Calculated properties

At the rev-vdW-DF2//r²SCAN+rVV10 level, the reaction MoOCl4 → MoOCl3* + Cl* at a full inhibitor layer of aniline (bound by aniline → C6H6N* + ½ H2; 2.7 per nm²) on bare W(110) (1.48 nm² cell) (remark: not checked against measurements) shows a transition-state energy (relative to the separated reactants) of -0.19 eV, an activation barrier (from the adsorbed state) of 2.61 eV and a reaction energy (from the separated reactants to the adsorbed products) of -3.25 eV.
At the r²SCAN+rVV10 level, the reaction MoCl5 → MoCl4* + Cl* at a full inhibitor layer of trimethoxy(propyl)silane (bound by Si(nPr)(OMe)3 + H* → SiC5H13O2* + CH4O; 2.5 per nm²) on amorphous HfO2 with 6.7 OH per nm² (1.19 nm² cell) (remark: not checked against measurements; from a constrained structure, not a true saddle; one patch of a glass that a learned potential made) shows a transition-state energy (relative to the separated reactants) of 0.66 eV, an activation barrier (from the adsorbed state) of 1.31 eV and a shift of the transition-state energy by the inhibitor (inhibited less uninhibited surface, each at its best site) of 3.24 eV.
According to rev-vdW-DF2//r²SCAN+rVV10, the reaction [C8H18O3P]H* + Hf(NMe2)4 → [C8H18O3P]Hf(NMe2)3* + HNMe2 (Hf(NMe2)4 = tetrakis(dimethylamido)hafnium) at a full inhibitor layer of octylphosphonic acid (bound by OctPO3H2 → PC8H18O3* + ½ H2; 5.7 per nm²) on bare Ru(0001) (1.57 nm² cell) (remark: not checked against measurements; a lower path may exist; an inhibitor lifts off the surface, over an unknown barrier; from a constrained structure, not a true saddle) has a transition-state energy (relative to the separated reactants) of 9.78 eV and an activation barrier (from the adsorbed state) of 10.30 eV.
According to rev-vdW-DF2//r²SCAN+rVV10, the reaction N-H* + MoOCl4 → N-MoCl4(OH)* on NH-functionalized TiN(111) with all sites of the next N plane taken by NH (0.93 nm² surface unit cell) (remark: r2SCAN+rVV10 missed its lab check on barriers) has a transition-state energy (relative to the separated reactants) of -0.82 eV.
According to rev-vdW-DF2//r²SCAN+rVV10, the reaction [C5H4N]* + HfCp2Me2 → Me* + [C5H4N]Hf(C5H5)2Me* (HfCp2Me2 = bis(cyclopentadienyl)dimethylhafnium) at a full inhibitor layer of pyridine (bound by pyridine → C5H4N* + ½ H2; 4.7 per nm²), less one molecule per cell, on clean Cu(111) surface (1.48 nm² surface unit cell) (remark: not checked against measurements; an unconfirmed saddle) has a transition-state energy (relative to the separated reactants) of 2.01 eV and an activation barrier (from the adsorbed state) of 2.60 eV.
According to r²SCAN+rVV10, the reaction O-[C3H9Si]* + MoCl5 → O-MoCl4* + [C3H9Si]Cl at a full inhibitor layer of (dimethylamino)trimethylsilane (bound by SiMe3(NMe2) + H* → SiC3H9* + C2H7N; 2.5 per nm²), less one molecule per cell, on alpha-cristobalite SiO2(101) with 4.9 surface hydroxyls per nm² present as single silanols (1.63 nm² surface unit cell) (remark: not checked against measurements; an unconfirmed saddle) has a transition-state energy (relative to the separated reactants) of 1.89 eV and an activation barrier (from the adsorbed state) of 2.66 eV.
At the optB88-vdW//r²SCAN+rVV10 level, the reaction CoCp(CO)2 → C7H4CoO2* + H* (by C-H scission; CoCp(CO)2 = dicarbonyl(cyclopentadienyl)cobalt) on clean Mo(110) surface (1.12 nm² surface unit cell) (remark: r2SCAN+rVV10 missed its lab check on barriers) shows a transition-state energy (relative to the separated reactants) of -3.29 eV.